Sn substituting for Cu at the (211) twin boundary in θ-CuAl2, 2.71 solute atoms per nm² by LAK + Landauer transport (remark: the same calculation in r2SCAN missed its lab check on pure metals' clean boundaries; may include another fault beside the boundary; a lower, rearranged form isn't counted; may not be converged) → solute-induced increase in specific grain boundary resistance 0.157 fΩ m², RA product 1.10 fΩ m², ⟨R⟩, average electron reflection probability 50.7 %, G/A (Landauer) 0.4592 ×10¹⁵ S/m²
monolayer of GaInSe3 adopting the α-In2Se3 structure, layer sequence Se–In–Se–Ga–Se from top to bottom, relative to the polar form with its fourfold metal at the bottom, polarity-reversed form, own relaxed lattice by PBEsol (remark: not checked against measurements) → total energy referenced to the polar state 343.15 meV per 5-atom cell
Zn diffusion along the fcc Rh Σ3[1-10](111) STGB by RPBE (remark: the same calculation in r2SCAN missed its lab check) → Q ∥ [1-10] (incl. any defect formation) 2.94 eV, Q ∥ [11-2] (incl. any defect formation) 2.94 eV, activation energy in the easiest direction minus the bulk value -0.30 eV, difference between grain-boundary and bulk activation energies plus segregation energy (lowest-barrier direction) -0.39 eV
silicon, Cu(i)–Sn(Si) pair, total magnetic moment 0 μB for q = +1 and 1 μB for q = 0 by DD-r2SCAN (remark: such values missed their lab check) → spectral width of the emission at T = 0 K (e⁻ capture, initial q = +1) 0.04 eV, emission bandwidth at 0 K for hole capture by a center of charge 0 0.04 eV